Simulation summary

1. monoclinic ZrO₂, lanthanum incorporated on the zirconium sublattice paired with silicon incorporated on the zirconium sublattice (La(Zr)–Si(Zr)), charge 0, spin 1/2, about C1 symmetry, nucleus: Zr with 7 O at 2.03 to 2.24 Å, 2.22 Å from the atom with the most spin: DD-PBE0 on HSE06 geometries (remark: a lower, rearranged state exists; the isotropic part is numerically unsure by about 3 MHz; the isotropic part lacks core polarization) isotropic component of the ⁹¹Zr hyperfine tensor 7.31 MHz